EuCo2As2 (I4/mmm), (103) surface, ending in Co over As | r2SCAN | shift of the outer Co atoms toward the vacuum, relative to the slab midplane: -0.40 angstrom
PtSnS (Pca21), (120) surface, ending in Pt over Sn2S2 | r2SCAN | calculated surface band gap: 0.00 eV
TbRhSn (P-62m), neutral point defect Vac_Rh, Wyckoff 2d, x = 1/3, y = 2/3, z = 0.5, rhodium-rich growth | r2SCAN | formation energy: 1.70 eV
ZnAlSbTe (R3m), point defect Vac_Zn | r²SCAN+rVV10 with HSE06 band edges (remark: further charges may be stable) | transition level ε(-/2-) measured from the VBM: 0.78 eV | transition level ε(-/2-) measured down from the CBM: 1.27 eV
beta′-CuZn(100) surface, top layer half a plane of Zn, then Cu | r2SCAN | shift of the outer Zn atoms toward the vacuum, relative to the slab midplane: -0.18 angstrom
CaTa2O6 (Pnma) | r2SCAN | formation energy: -3.29 eV/atom
La3ZnAlS7(11-20) surface (P63), top layer La, then S | r2SCAN | shift of the outer La atoms toward the vacuum, relative to the slab midplane: -0.41 angstrom
tetragonal BaTiO3 (P4mm), Ni on Ba's site | HSE06 (remark: By its imaginary polar vibration the perfect crystal would distort at 0 K, and these numbers are for the undistorted form) | transition level ε(+/0) measured from the VBM: 1.30 eV | transition level ε(+/0) measured down from the CBM: 2.06 eV | transition level ε(0/-) measured from the VBM: 2.95 eV | transition level ε(0/-) measured down from the CBM: 0.40 eV | transition level ε(-/2-) measured from the VBM: 3.35 eV | transition level ε(-/2-) measured down from the CBM: 0.00 eV
LiNb0.125Ta0.875O3 (R3c), random substitutional alloy | r2SCAN | E_mix: 0.6 meV/atom | Ω (regular solution model): 0.025 eV per shared site | mass density: 7.10 g/cc | volume expansion relative to Vegard's rule: 0.0 %
AgAuO2 (P21/c), Ag on Au's site | r²SCAN with HSE06 band edges (remark: further charges may be stable) | number of unpaired electrons in the 0 charge state: 0.00 | number of unpaired electrons in the -1 charge state: 1
InGeS3 (P-31m), point defect P_S | r²SCAN+rVV10 with HSE06 band edges | transition level ε(0/-) measured from the VBM: 0.83 eV | transition level ε(0/-) measured down from the CBM: 1.08 eV
Sr5Mo2N7(010) surface (P-1), top layer Sr, then N and N, from the bulk band edges | HSE06 | IP: 2.17 eV
GdY15O24(110) surface (C2), top layer Y3O6, then Y, from the bulk band edges | r2SCAN | IP: 5.03 eV
Nb2P4O15 (P21), point defect Cl_O, on the 2a site, fractional coordinates 0.16, 0.21, 0.32 | r²SCAN with HSE06 band edges (remark: further charges may be stable) | transition level ε(+/0) measured from the VBM: 3.88 eV | transition level ε(+/0) measured down from the CBM: 1.46 eV
Sr2CuGaO3S (P4/nmm), point defect Mg_Cu, in the growth limit that most favours this defect | r²SCAN with HSE06 band edges | energy of formation for net charge +1 with the electron chemical potential at the VBM: 1.24 eV | energy of formation for net charge 0 with the electron chemical potential at the VBM: 3.28 eV
MgInCr4Se8 (F-43m), (110) surface, ending in half a plane of Se over Cr, Cr, 2 Se and MgInCr2Se4 and, on the other side, ending in half a plane of Se over MgInCr2Se4, 2 Se and Cr | r2SCAN | mean surface energy γ: 0.70 J m⁻² | half the trace of the mean surface stress tensor (tensile positive): 0.5 N/m
Mg5In3(110) surface (Fmmm), top layer Mg5In3, then Mg5In3 | r2SCAN | isotropic surface stress f (tensile positive): 1.3 N/m
ordered CdTe0.5Se0.5 (I-42d), point defect F_Te | HSE06 | transition level ε(+/0) measured from the VBM: 1.45 eV | transition level ε(+/0) measured down from the CBM: 0.01 eV
CaZnGe (P63/mmc), dilute limit of As doping | r2SCAN (remark: it replaces Ge) | ΔH_sol at saturation: 0.54 eV | solute misfit volume: -1.5 Å³ per solute atom
C-type Y2O3, Ge_Y-Al_Y | PBE0 (remark: some electrons of Al_Y–Ge_Y(-3) may be the host's own; some electrons of Ge_Y(-3) may be the host's own) | association energy (positive = bound) for Al_Y^0 + Ge_Y^3- -> (Al_Y-Ge_Y)^3-: 0.53 eV
GdV0.25Ti0.75O3 (Pnma), random alloy | r²SCAN+U | average first-neighbour V–O interatomic distance: 2.10 angstrom | average first-neighbour Ti–O interatomic distance: 2.03 angstrom
MoAl12(211) surface (Im-3), top layer half a plane of Al, then Al | r2SCAN | shift of the outer Al atoms toward the vacuum, relative to the slab midplane: -0.22 angstrom
SrB4S7 (Pmn21), (100) surface, ending in BS2 over S, from the bulk band edges | HSE06 | IP: 6.64 eV
LuPt2Si (Pnma), dilute As solute | r2SCAN (remark: it replaces Si) | ΔH_sol at saturation: 0.81 eV | solute misfit volume: 4.0 Å³ per solute atom